First-principles data

* HgIn2PbI3Cl (P-1), P1 order with 47% unlike pairs: DFT-r2SCAN CBM effective mass 0.31 m_e
* AlIn2Ga2N5 (Immm): DFT-PBEsol (remark: doubtful) CBM effective mass 0.24 m_e
* AgAsF4 (Pmn21): DFT-PBEsol CBM effective mass 0.78 m_e
* tetragonal Al2SSe2 (I41md), at 1 GPa: DFT-r2SCAN CBM effective mass 0.40 m_e
* CdGeCl6 (R-3): mBEEF CBM effective mass 0.59 m_e
* rhombohedral K2InBiI6 (R3): DFT-r2SCAN CBM effective mass 0.37 m_e
* β-CsPbBr3, +2.4% biaxial strain in the (001) plane: DFT-PBEsol (remark: doubtful: the result may have an error that comes from the set-up or the analysis) CBM effective mass 0.25 m_e
* Nb2Sn3S10 (C2/m), +1.5% shear strain between [010] and [100]: r2SCAN+D3(BJ) CBM effective mass 0.94 m_e
* monoclinic RbSeO2F (P21/m), +1.6% biaxial strain in the (001) plane, other dimensions held: DFT-PBEsol (remark: doubtful) CBM effective mass 1.16 m_e
* C5H9NO3S (P1): rVV10 CBM effective mass 3.34 m_e
* alpha-CF4 (C2/c), at 2 GPa: r2SCAN+D3(BJ) CBM effective mass 0.65 m_e
* trigonal LaYCN2O2 (P3m1): DFT-PBEsol (remark: doubtful) CBM effective mass 1.50 m_e
* AuBGeS4 (I-4), on the lattice of AgBGeS4: MS0 (remark: doubtful) CBM effective mass 0.20 m_e
* triclinic Mg10N4SeS3 (P1): DFT-PBEsol CBM effective mass 0.21 m_e
* monoclinic GeCl3F3Si (C2/m): DFT (LDA) CBM effective mass 1.13 m_e
* triclinic Mo2O2ICl7 (P1), at 2 GPa: GLLB-SC CBM effective mass 1.55 m_e
* trigonal Cd3Be5S4Se4 (P3m1), at 16 GPa: DFT-HSE06 CBM effective mass 0.37 m_e
* rhombohedral CdZn6S7 (R3m): BEEF-vdW CBM effective mass 0.18 m_e
* K3NbO4 (I-42m): DFT (LDA) CBM effective mass 0.65 m_e
* triclinic Mg2V2O7: DFT-HSE06 (remark: doubtful) CBM effective mass 4.15 m_e
* trigonal Rb2Sn2AsBi (P3m1): DFT-r2SCAN (remark: doubtful: the gap is so narrow that the bands may be inverted) CBM effective mass 0.26 m_e
* CaZrTi2O7 (C2): DFT-HSE06 CBM effective mass 2.26 m_e
* rhombohedral In3GaAl3P7 (R3m), +2% biaxial strain in the (0001) plane: SCAN CBM effective mass 0.16 m_e
* cubic CaHfPb2O6 (F-43m): SCAN CBM effective mass 0.36 m_e
* monoclinic C6HF2N3O6 (C2): HSE06+D3 CBM effective mass 2.85 m_e
* trigonal ScGe2BiTe5 (P3m1), -1% biaxial strain in the (0001) plane: r2SCAN+rVV10 (remark: doubtful) CBM effective mass 0.60 m_e
* LaYSiN2O2 (P3m1), on the lattice of LaYCN2O2: DFT-r2SCAN CBM effective mass 0.44 m_e
* monoclinic W2ZrS5Te (Cm): HLE17 (remark: doubtful) CBM effective mass 2.94 m_e
* tetragonal Li4IrO4 (I4/m): BEEF-vdW (remark: not the ground state; doubtful) CBM effective mass 4.64 m_e
* rhombohedral COTe (R3m), +2% uniaxial strain along [11-20], other dimensions held: rVV10 (remark: doubtful) CBM effective mass 0.96 m_e
* Pb2CdCl6 (P-31m): rev-vdW-DF2 CBM effective mass 0.67 m_e
* thortveitite-type Lu2Si2O7, at 3 GPa: WC CBM effective mass 0.48 m_e